First-principles data

## bare NiAl(110), surface Al atom (bonded to 6 Ni and 2 Al, and to Cl of the adsorbate; 0.2 Å above the adsorbate-free surface's top heavy atom; one of 2 alike) beside intact adsorbed GaCl3, coverage 1.08 per nm²
r²SCAN on r²SCAN+rVV10 geometries results
remark: at best metastable, as a reacted form is lower
Bader charge of Al (ground state): 1.75 e
Bader charge of Al (with the core hole, counting its charge): 0.34 e

## wurtzite AlN (P63mc), boron-on-aluminum substitution complexed with a carbon-on-nitrogen substitution, charge -1, atom: Al with 3 N at 1.90 to 1.93 Å and 1 C at 1.94 Å, 1.9 Å from the defect
r²SCAN results
Bader charge of Al (ground state): 2.36 e
change in the Bader charge of Al (from the perfect crystal): -0.04 e